Simulation summary

r2SCAN+rVV10 + transition-state theory with a kT/h prefactor run on near-interface Si dangling bond (back bonds: 2 N, 1 O) in Si2N2O on Si(001), 3.5 Å into the amorphous Si2N2O from interface 1, total charge 0, reaction: Si-H + H′2 → Si-H′ + HH′ (remark: one path at one site in one model; not checked against measurements) finished: log10 of the zero-point-corrected forward rate per second (at 125 °C) = -10.7, log10 of the zero-point-corrected forward rate per second (at 400 °C) = -0.8, log10 of the zero-point-corrected reverse rate per second (at 125 °C) = -19.4, log10 of the zero-point-corrected reverse rate per second (at 400 °C) = -6.0
r2SCAN run on β-Ga2O3 (C2/m) with 2.78% Br occupancy of the O sublattice (N_Br = 1.6×10²¹ cm⁻³), periodic array of neutral dopants, site beside 3 Ga (1 of them tetrahedral), at the undoped r2SCAN lattice, no spin-orbit coupling (remark: the same calculation in HSE06 missed its lab check; forms that distort the whole host were lower) finished: computed change in the band gap (undoped host with as many electrons in jellium) = -0.020 eV, rise of the absorption edge (undoped host with as many electrons in jellium) = 1.356 eV, optical effective mass (undoped host with as many electrons in jellium) = 0.483 m_e, unscreened plasma energy (undoped host with as many electrons in jellium) = 2.13 eV
ωB97M-V/SMD//B3LYP-D4 run on the aqueous cleavage of the Si-Si bond of SiH2(OH)-SiF3 (a cluster model of silicon) by HF2⁻, 3 further explicit waters, etchant at 1 mol/L, associative path (remark: this method missed its lab check) finished: electronic energy of the third intermediate relative to the separated reactants (with the bond broken and a new group on the center) = -81.8 kJ/mol, electronic energy of the fourth transition state relative to the separated reactants (H transfer) = -79.7 kJ/mol, electronic energy of the product complex relative to the separated reactants = -190.7 kJ/mol
ωB97M-V/SMD//B3LYP-D4 with no outer waters and a literature proton hydration energy run on the aqueous half-reaction [RuF(OH)3(H2O)2] + e⁻ ⇌ [RuF(OH)3(H2O)2]⁻ (remark: this method missed its lab check; the method's mean absolute error on like measurements is 0.49 V) finished: standard reduction potential vs SHE = 0.17 V
ωB97M-V//r2SCAN+rVV10 run on dried a-SiO2 with strained, exposed Si sites and 1.4 free OH/nm², SnCl4 adsorbed, 1.45 nm² cell (remark: not checked against measurements; one patch of a glass that a learned potential made; the slab has a lower form) finished: molecular adsorption energy (negative if bound) = -0.91 eV
PBEsol ΔSCF on r2SCAN geometries run on monoclinic HfO2 (space group P21/c), Ti on Hf's site next to interstitial H, charge +1, atom: O with 1 H at 0.98 Å, 1 Ti at 2.13 Å and 2 Hf at 2.21 to 2.27 Å, 1.0 Å from the defect (remark: such values missed their lab check) finished: core-level O 1s binding-energy shift (relative to the same site in the perfect crystal) = 2.07 eV, core-level O 1s binding-energy shift (relative to the mean over O's sites in the perfect crystal) = 1.84 eV
r2SCAN on HSE06 geometries run on GaInO4Zn (space group P2/m), antisite zinc on the indium sublattice, Ga and Zn ordered in rows, charge 0, spin 1/2, on the In site with 6 O at a mean 2.19 Å, about C2h symmetry, nucleus: O with 2 Zn at 2.00 to 2.04 Å and 2 In at 2.18 Å, with the most spin, mean of 4 alike finished: quadrupole coupling eQVzz/h of ¹⁷O = -2.66 MHz, net spin on the atom (in its Voronoi cell) = 0.152 electrons
LAK with a full core hole on r2SCAN geometries run on amorphous InGaO_x (In/Ga = 3/1), O atom (neighbours Ga at 1.80 Å (which has 4 O), In at 2.16 Å (6 O), In at 2.18 Å (5 O); 2.98 Å from the defect) at an O vacancy (charge +2; the missing O was bonded to 2 In and 1 Ga; nearest metals In at 2.5 Å, In at 2.6 Å, Ga at 2.9 Å, Ga at 3.1 Å and In at 3.5 Å), 1 eV broadening, energy scale calibrated to ZnO's measured peak (remark: such values missed their lab check; a learned potential made the glass) finished: onset of the O K-edge absorption (where the cross-section reaches 0.25 Mb) = 531.36 eV, centroid of the O K-edge absorption (over 528 to 548 eV) = 538.34 eV, peak energy of the O K-edge absorption (1st of 4 peaks) = 533.4 eV, peak energy of the O K-edge absorption (2nd of 4 peaks) = 536.1 eV, peak energy of the O K-edge absorption (3rd of 4 peaks) = 538.3 eV, peak energy of the O K-edge absorption (4th of 4 peaks) = 540.4 eV
HSE06 on r2SCAN+rVV10 geometries run on La/Ga co-doped CaTiO3 perovskite (2 La replacing Ca and 2 Ga replacing Ti per 8 f.u.), one quasi-random cell, stress-free, space group Pm (remark: not checked against measurements) finished: computed band gap = 3.85 eV
r2SCAN run on monoclinic (P21/c) Hf0.5Zr0.5O2 with La on 6.25% of the cation sites and F on 3.12% of the anion sites, stress-free, one quasi-random Hf15Zr15La2O62F2 cell finished: mean static permittivity (at fixed strain) = 19.9, lowest principal static permittivity (at fixed strain) = 16.6, middle principal static permittivity (at fixed strain) = 20.4, highest principal static permittivity (at fixed strain) = 22.6
r2SCAN-D4//ωB97X-D3(BJ) run on gaseous AlCl2(NiPr2), name: dichloro(diisopropylamido)aluminium (remark: this method's mean absolute error is over its lab check's limit) finished: vertical ionization energy = 8.18 eV
r2SCAN+rVV10 run on a free-standing (011) film of 6 cation layers cut from polar orthorhombic (Pca21) ZrO2, polar axis c, with 1 × (OH⁻ added on the positive face and H⁺ added on the negative face) per 38 Å² cell (remark: not checked against measurements; rough, as the bare film leaves this phase) finished: energy change from the bare film (per pair of charges put on the faces, taking up H2O, negative if favorable) = -0.774 eV